Simulation summary

Task: estimate the PBEsol result for Ca3WN3 (space group P63/m).
Answer: length of lattice vector a 7.428 Å, cell parameter along the c axis 5.016 Å, density 4.795 g/cm³, avg. NN distance rNN 2.118 Å and minimum interatomic distance 1.860 Å